r2SCAN+U+rVV10 predicts that NiOHF [R3m] has a volume per atom of 10 Å^3/atom.

r2SCAN+rVV10 predicts that BiIn2As [P-4m2] has an elongation of the crystal's equilibrium form of 1.01, a flatness of the Wulff construction of 1, a percentage area of the main crystallographic form in the equilibrium habit of 63 %, a Wulff-averaged surface energy of 0.495 J/m2, an energy of formation of a 5 nm nanocrystal of -0.024 eV per atom and a sphericity of the equilibrium crystal shape of 0.93.

r²SCAN gives Nb4SiC2(130) surface [Cmcm] a r²SCAN adsorption energy E_ads of molecularly adsorbed H2O of -0.76 eV.

r²SCAN gives ZrHfSb [Pnma] a B0 of 121 GPa.

r²SCAN predicts that high-temperature WLa2O6(211) surface (remark: perhaps lowered by a distortion) has an E_surf of 0.9 J/m2.

the study of a defect in HSE06 (with r2SCAN+rVV10's lattice and size correction) predicts that Na at an interstitial site in WSn2O5 [P2_1/c] has a donor level below the CBM (HSE06) of 0.43 eV and a HSE06 ionization energy of the deepest defect level, measured from the nearer band edge of 0.43 eV.

an optimally tuned hybrid (PBE-based) gives cubic double perovskite TaAlSr2O6 a tuned fraction of short-range exact exchange of 27.2 % and a WF spread Ω for the orbital used to tune the hybrid of 1.18 Å².

GGA-PBEsol predicts that LiTa11Si24 [C2] has a net spin moment of 0.0 μB per atom.

r²SCAN predicts that interstitial Zn in Ti4MoC4 [I4/m] has a binding energy for single-Zn insertion of -2.35 eV, a single-Zn insertion potential of -1.17 V, a ΔV_rel(Zn_i) of 12.0 Å^3 and a net cell magnetic moment change ΔM for one added Zn atom of 0.00 μ_B.

r2SCAN+rVV10 gives Cd3PdSr4 [P4/mmm] a calculated density of 5.48 g/cc, an E_compound − E_competing phases of 38 meV per atom, an atomization energy per atom of 2.39 eV per atom and a total DOS at the Fermi energy of 0.61 per eV per atom.

r²SCAN predicts that Pt8Ni(411) surface [I4/mmm] has an E_vac − EF of 5.4 eV.

r2SCAN+U+rVV10 gives 2H-NiSrO3 a smallest splitting between the lowest and next conduction bands near the conduction band minimum of 0.00 eV, a smallest principal value of the conduction-band effective mass tensor of 1.24 m_0, a largest principal value of the conduction-band effective mass tensor of 1.93 m_0, a splitting between the spin-up and spin-down conduction band minima of 0.00 eV, a CB to CB+1 separation ΔE at the CBM k-point of 0.24 eV and a minimum splitting between the top two valence bands near the VBM of 0.25 eV.